Simulation summary

[PBEsol on HSE06 geometries] A-lanthanum sesquioxide, Ni atom occupying a La lattice site (Ni_La), charge +1, spin 2, about Cs symmetry, nucleus: O with 1 Ni at 1.93 Å and 3 La at 2.35 Å, 1.93 Å from the atom with the most spin (remark: a lower, rearranged state exists): ¹⁷O A_iso = -10.8 MHz, ¹⁷O anisotropic hfi parameter (A∥ − a)/2 = -6.89 MHz, ¹⁷O quadrupole coupling constant = -4.66 MHz, Voronoi spin population of the atom = 0.241 electrons
[r²SCAN] TiSi (Pnma), Al on Si's site (remark: not checked against measurements): heat of solution of aluminum (references: bulk Al and bulk Si) = 0.88 eV
[HSE06 on r2SCAN geometries] amorphous gallium-zinc oxide (1:5 Ga:Zn), Zn atom (bonded to 4 O; 2.85 Å from the defect) at an O vacancy holding one H (charge +1; as H on metal; the missing O was bonded to 1 Ga and 3 Zn; nearest metals Zn at 1.9 Å, Ga at 2.0 Å, Zn at 2.0 Å, Zn at 2.4 Å and Zn at 3.1 Å) (remark: such values missed their lab check; a learned potential made the glass): ⁶⁷Zn quadrupole coupling constant (C_Q) = -29.1 MHz
[r2SCAN+rVV10//rev-vdW-DF2] surface reaction Ta(NH2)Br5(ads) → Ta(HBr)(NH)Br4(ads) on N-terminated ε-TaN(10-11) (remark: the same calculation in rev-vdW-DF2 missed its lab check; only an estimate, as no saddle converged; the top lies below the separated reactants or products): activation energy from the adsorbed reactant = 1.00 eV
[r2SCAN-D4//ωB97X-D3(BJ)] gas-phase dissociative electron attachment e⁻ + NbF4(OiPr) → NbF3(OiPr) + F⁻ (remark: not checked against measurements): thermochemical threshold Eth(0 K) = 2.30 eV
[rev-vdW-DF2 on r2SCAN+rVV10 geometries] vitreous ZnSnO3, reaction Sn-O + H2 → Sn-H + H-O of one molecule with one Sn-O bond, one typical bond, r(Sn–O) = 2.09 Å, CN(attacked Sn) = 6 O, CN(leaving O) = 2 Sn + 1 Zn, θ at O = 98°, 108° relative to the bond (remark: barely checked against measurements; a learned potential made the glass; other bonds change too; probably about 0.2 eV too low, to judge by coupled cluster on molecules; the search is unsure in glasses with a metal; reducing the cations instead may be far more favourable): transition-state energy relative to the gas-phase molecule and pristine glass = 2.04 eV, Ea (from the molecule's lowest state next to the bond) = 1.19 eV
[DD-r2SCAN] 4H-SiC (P63mc), C on Si's site next to a vacancy of Si, on the hexagonal site of Si and the quasi-cubic site of Si, net spin 2 μB at charge 0 and 3 μB at charge -1, in a metastable form at charge 0 (remark: may be a broken-symmetry spin state; the spin is unsure; such values missed their lab check): PL band width W(0 K) for electron capture by the 0 state = 0.32 eV, free-to-bound emission linewidth at 0 K (hole capture in charge state -1) = 0.33 eV
[HSE06] cubic carbon (Fd-3m, #227), Ni on a lattice site (Ni_C), charge -2, spin 1, about C3v symmetry, nucleus: C with 3 C at 1.48 to 1.50 Å and 1 Ni at 1.78 Å, 1.78 Å from the atom with the most spin, mean of 3 alike: ¹³C isotropic hyperfine parameter a_iso = 12.3 MHz, anisotropic ¹³C HFC A_aniso (A∥ = A_iso + 2A_aniso) = 10.1 MHz, Voronoi spin population of the atom = 0.149 electrons, l = 0 projected spin population in the atom's PAW sphere = 0.006 electrons, p-projected spin magnetization within the atom's PAW sphere = 0.093 electrons
[PBEsol ΔSCF on r2SCAN+rVV10 geometries] Pt(111), with a quarter layer of O in fcc hollows (2×2), surface Pt atom (bonded to O and 9 Pt, and to Ru of the adsorbate; 1.1 Å below the adsorbate-free surface's top heavy atom) beside the adsorbed product of the step Ru(dmbd)(CO)3 → C9H9O3Ru* + H* (Ru(dmbd)(CO)3 dissociates at a C-H bond of one of the diene's methyls; dmbd = 2,3-dimethylbutadiene), coverage 0.94 per nm² (remark: its lab check passed, but had no case like this; the program warned about the relaxation's electronic state; the product may have lower forms): Pt 4f7/2 BE (vs. EF, one-point calibration to experiment) = 71.38 eV, Pt 4f7/2 chemical shift referenced to the substrate's own Pt 4f7/2 line = 0.32 eV
[HSE06 ΔSCF on r2SCAN+rVV10 geometries] hydroxylated α-Al2O3(0001), with 5.1 terminal OH and 5.1 bridging OH per nm², C atom (bonded to 3 H and O) of intact adsorbed MeOH, coverage 0.73 per nm² (remark: not checked against measurements; a bond of the surface opens): binding-energy shift of the C 1s XPS peak relative to C attached to 3 H and one O in gaseous methyl alcohol = 0.60 eV
[harmonic transition-state theory on optB88-vdW//rev-vdW-DF2] the reaction HN(CH3)2* → N(CH3)2* + H* on Si/Ti-terminated Ti5Si3(0001) (remark: the same calculation in rev-vdW-DF2 missed its lab check on barriers; the program warned about an electronic state): log₁₀ of the forward rate constant kf (s⁻¹) at 200 °C = 6.9, log₁₀ of the forward rate constant kf (s⁻¹) at 300 °C = 8.0, log₁₀ of the forward rate constant kf (s⁻¹) at 400 °C = 8.9, common logarithm of the rate constant of the back reaction in s⁻¹ per site, at 300 °C and unit coverages = -5.9, base-10 logarithm of the reactive sticking coefficient at 300 °C = 0.0
[r²SCAN] amorphous In-Zn oxide (In:Zn = 5:1), H atom (neighbours In at 1.86 Å (which has 4 O), In at 2.17 Å (4 O), In at 2.43 Å (4 O); nearest O at 2.88 and 3.04 Å) at an O vacancy holding one H (charge 0; as H on metal; the missing O was bonded to 3 In; nearest metals In at 2.1 Å, In at 2.1 Å, In at 2.2 Å, In at 3.1 Å and Zn at 3.5 Å) (remark: not checked against measurements; a learned potential made the glass; the structure isn't a minimum in HSE06; it may ionize in a larger cell; this form is never the stable one in HSE06): isotropic hyperfine constant A_iso of ¹H = 41.6 MHz, ¹H A-tensor principal value (smallest by absolute value) = 38.1 MHz, principal value of A(¹H) with the second-largest magnitude = 38.7 MHz, ¹H A-tensor principal value (largest by absolute value) = 48.0 MHz
[binary-encounter-Bethe (BEB) theory on Hartree-Fock orbitals with an ωB97M-V threshold] gaseous AlF3(CO), name: carbonyltrifluoroaluminium (remark: this method missed its lab check; its ionization threshold is unsure): maximum total electron-impact ionization cross section = 7.18 Å²
[HSE06] monoclinic gallium sesquioxide, defect pair of a Zn atom occupying a Ga lattice site and a Zr atom occupying a Ga lattice site (Zn_Ga–Zr_Ga), charge +1, spin 1/2, on the Ga site with 4 O at a mean 1.84 Å and the Ga site with 6 O at a mean 2.00 Å, about C1 symmetry, nucleus: Ga with 4 O at 1.83 to 1.88 Å, 3.25 Å from the atom with the most spin: ⁶⁹Ga quadrupole coupling constant = 20.6 MHz, asymmetry parameter η = 0.77, Voronoi spin population of the atom = -0.003 electrons, l = 0 projected spin population in the atom's PAW sphere = -0.002 electrons, p-projected spin magnetization within the atom's PAW sphere = -0.003 electrons, d-orbital spin population in the atom's PAW sphere = 0.001 electrons
[PBEsol] clean Al(111), band of the skeletal bend at C bonded to Mo and O (mixed with the skeletal bend at Mo bonded to three Al and five C; the 2nd highest in wavenumber of 4 such; 4 modes per cell) at the reacting site after the step Mo(CO)6 → Mo(CO)5* + CO*, lateral cell size 1.1 nm² (remark: not checked against measurements; the product may have lower forms): IIR per cell (E ⊥ surface) = 1.4 km/mol
[harmonic transition-state theory on optB88-vdW//rev-vdW-DF2] H loss from adsorbed CH3CH2I to give CH3CHI* and H* on Ir(111) after preadsorption of 1.9 C5H5 per nm², simulation cell of 1.61 nm² in the surface plane (remark: the same calculation in rev-vdW-DF2 missed its lab check on clean surfaces' barriers; the layer has a lower arrangement that the search missed; any barrier to entering the layer is left out; further bonds break past the saddle): log10 of the reactive uptake coefficient at 300 °C, excluding site blocking by the layer = -5.0
[r2SCAN+rVV10//rev-vdW-DF2] the reaction N2H4* → 2 NH2* on Ru(10-15) precovered with 1.2 chd per nm², 1.69 nm² cell, chd: 1,3-cyclohexadiene (remark: the same calculation in rev-vdW-DF2 missed its lab check on clean surfaces' barriers): activation energy from the adsorbed reactant = 0.31 eV, reverse reaction barrier with respect to separately adsorbed products = 2.98 eV
[DD-PBE0] H_i in a-SnO2, structure 4, 156 atoms per cell (remark: a learned potential made the glass; not checked against measurements): +1/-1 charge-state transition level measured downward from the CBM (each charge at its preferred site, non-hydride configurations excluded at -1) = -0.86 eV, E_CBM − ε(+1/-1), each charge state in its own ground-state site = -0.23 eV
[rev-vdW-DF2 on r2SCAN+rVV10 geometries] organosilicate glass (SiCOH) with one methyl group to each Si (modelled as Si22C22O33H66), reaction Si-CH3 + H2S → Si-SH + CH4 of one molecule with one Si-CH3 bond, at one 1.85 Å bond picked for a low product, with the attacked Si bonded to 2 O and 2 C, and the leaving C to 3 H and 1 Si at angles of 111°, 111° and 112° to the bond (remark: barely checked against measurements; the glass is a bond-switching model; probably about 0.2 eV too low, to judge by coupled cluster on molecules): transition-state energy relative to the gas-phase molecule and pristine glass = 1.96 eV, Ea (from the molecule's lowest state next to the bond) = 2.11 eV
[r2SCAN+rVV10] cubic ordered AlSb0.75As0.25 (P-43m, #215), H atom occupying a Sb lattice site (H_Sb), alloy with ordered site occupancies: Bader charge of the H atom in charge state +2 = -0.81 e, Bader charge of the H atom in charge state 0 = -0.83 e, Bader charge of the H atom in charge state -1 = -0.87 e, Bader charge of the H atom in charge state -2 = -0.88 e
[DD-r2SCAN] monoclinic hafnium(IV) oxide, defect pair of a Ti atom occupying a Hf lattice site and the H interstitial (Ti_Hf–H_i), net magnetization 1 μB (q = 0), 0 μB (q = -1), metastable geometry for q = 0 (remark: one charge is never the lowest (negative U); a lower electronic state was found; one vibration describes it poorly; such values missed their lab check): electron–phonon coupling strength (Huang–Rhys factor) in charge state 0, from the geometry of charge state -1 = 35, effective phonon frequency ħΩ for charge state 0 in the 0/-1 configuration coordinate diagram = 100 meV, electron–phonon coupling strength (Huang–Rhys factor) in charge state -1, from the geometry of charge state 0 = 32, effective phonon frequency ħΩ for charge state -1 in the 0/-1 configuration coordinate diagram = 79 meV
[PBEsol] Ti-for-Co substitution at the Σ9 (221)[1-10] symmetric tilt grain boundary in CaF2-structured CoSi2, area per solute atom of 1.27 nm² (remark: not checked against measurements; the fracture surfaces are metastable): Δ(2γ_int) per solute atom in the Rice-Wang model, solute at its most stable site on either fracture surface (negative = embrittling) = 0.76 eV
[r2SCAN on PBEsol geometries] cubic trinickel aluminide (Pm-3m, #221), randomly distributed substitutional Ni on Al sites, 23% Al-site defects, equivalent to 5.8 in every 100 lattice sites, spins initialized ferromagnetically (remark: any ferromagnetism of this host is weak, and may not be real; this functional tends to overestimate metals' moments): mean absolute local magnetic moment = 0.37 Bohr magnetons, maximum magnitude of the on-site magnetic moment = 0.89 Bohr magnetons
[ωB97M-V/SMD//B3LYP-D4] the fourth transition state in the aqueous cleavage of the Si-O bond of SiF3-OSi(OH)3 (a cluster model of SiO2) by HF2⁻, 4 further explicit waters, etchant at 1 mol/L, associative path; at this point: Si-O breaks: Wiberg bond order between the central Si and the leaving O = 0.03, intrinsic atomic orbital (IAO) charge on the Si center = 2.09 e, leaving O atom charge (IAO) = -0.93 e
[HSE06 on r2SCAN geometries] amorphous In-Ga-Zn-O (In:Ga:Zn = 1:2:1), Ga atom (bonded to 4 O at 1.86 to 1.88 Å), pristine structure from quench run 7 (remark: such values missed their lab check; a learned potential made the glass): ⁷¹Ga quadrupolar coupling constant C_Q = 13.7 MHz
[r²SCAN] low quartz (silicon(IV) oxide), defect pair of a C atom occupying an O lattice site and the Cu interstitial (C_O–Cu_i), total magnetic moment 2 μB for q = +1 and 1 μB for q = 0 (remark: the spin is unsure; such values missed their lab check): reorganisation energy λ for q = +1, starting at the q = 0 equilibrium geometry = 1.04 eV, reorganisation energy λ for q = 0, starting at the q = +1 equilibrium geometry = 1.35 eV
[rev-vdW-DF2//r2SCAN+rVV10] (110)-oriented silicon in which every top surface atom carries one H atom, etch step (*Si)(*SiH)2Si(OH) + HF(g) → (*SiH)2SiF(OH) + *SiH (HF breaking the Si-Si back bond), periodic slab with a lateral area of 1.25 nm² (remark: not checked against measurements): E_ads = E(surface + reactant) − E(surface) − E(reactant) = -0.43 eV, relative energy of the product (separated reactants = 0) = -0.85 eV
[rev-vdW-DF2] reaction Ru(C6H6)(chd)* → Ru(cyclo[CCHCHCHCHCH])(chd)* + H* on Al-terminated RuAl(100) precovered with 1.2 chd per nm², 1.61 nm² cell, chd: 1,3-cyclohexadiene (remark: this method missed its lab check on clean surfaces' barriers; the barrier may be too low, as DFT didn't follow the whole path; any barrier to entering the layer is left out): transition-state energy relative to the gas-phase reactant = -0.09 eV
[r2SCAN+rVV10] unsupported 8-cation-layer Hf0.5Zr0.5O2 (201) slab cleaved from the antipolar Pbca phase, indexing cell: 10.0 × 5.2 × 5.1 Å, cation order: alternating Hf/Zr planes, H2O coverage: 6 per 75 Å² cell on each face (remark: not checked against measurements; some molecules are loosely bound and turn easily; sensitive to the arrangement of H): magnitude of the vacuum potential step across the slab = 0.23 eV, IP − IP_bare (each from the bulk valence band edge and averaged over both faces) = 0.40 eV
[harmonic transition-state theory on r2SCAN+rVV10//rev-vdW-DF2] reaction cyclo[C(C)CHCHCHCH]* → CHCHC(C)CHCH* on Si-terminated HfSi(210) (axes b < c < a) (remark: the same calculation in rev-vdW-DF2 missed its lab check on barriers): log₁₀ of the forward rate constant kf (s⁻¹) at 200 °C = -0.3, log₁₀ of the forward rate constant kf (s⁻¹) at 300 °C = 2.1, log₁₀ of the forward rate constant kf (s⁻¹) at 400 °C = 3.8, log10 kb(300 °C) in s⁻¹, backward reaction = 4.8
[PW6B95-D3(BJ)//ωB97X-D3(BJ)] gas-phase ligand exchange between GeCl3CH3 and Al(CH3)3 to form GeCl2(CH3)2 and Al(CH3)2Cl (remark: not checked against measurements): ΔH‡(298 K) relative to separated reactants on the singlet surface = 44.6 kJ mol⁻¹
[ωB97X-D3(BJ)] gas-phase adduct of Nb(CH3)3Cl2 with HCOOH preceding protonolysis to Nb(HCOO)(CH3)2Cl2 and CH4, S = 0: Nb–C distance (bond broken in the reaction) = 2.14 Å, Nb-C MBO (bond broken on reaction) = 1.13, H–O distance (bond broken in the reaction) = 0.99 Å, H-O MBO (bond broken on reaction) = 0.89, separation of the niobium and oxygen atoms between which the reaction forms a bond = 2.56 Å, Nb–O Mayer BO (bond made in the reaction) = 0.18